Simulation summary

According to HSE06, orthorhombic AlBCu<sub>2</sub>S<sub>4</sub> (Fmm2) has a calculated electronic band gap of 2.69 eV. According to MACE-MPA-0 (machine-learned potential), Sn6SSeTe4 (P-3m1) has a VRH shear modulus G of 20.32 GPa, an isotropic Young's modulus in the Voigt–Reuss–Hill (VRH) scheme of 52.37 GPa, a C<sub>11</sub> of 68.03 GPa, a C<sub>12</sub> of 25.66 GPa, a C<sub>13</sub> of 32.73 GPa and a C<sub>33</sub> of 53.65 GPa.